First-principles data

At the r²SCAN+rVV10 level, rhombohedral As2 Ge3 Te6 (space group R3m, no. 160) (remark: may be too low, without LO-TO splitting) shows a frequency of the highest phonon mode of 203 cm^-1.
According to r2SCAN, orthorhombic indium oxide hydroxide (space group Pmn2_1, no. 31) has a minimum O–H interatomic distance of 1.02 Å and a minimum In–O interatomic distance of 2.13 Å.